Calculated properties

| compound | symmetry | system | theory | result |
|---|---|---|---|---|
| Mo₃Se₈V | Pmm2 | - | rVV10 | formation energy from the elements -0.59 eV atom⁻¹ |
| ordered Sn₀.₅Ge₀.₅S₀.₂₅Se₀.₇₅ | I4/mmm | at p = 2 GPa | SCAN | cell volume per atom 23.3 Å³ per atom |